Se5Te [C2] / r2SCAN+D3(BJ) / harmonic average of the effective mass of holes over crystal directions 0.201 m_0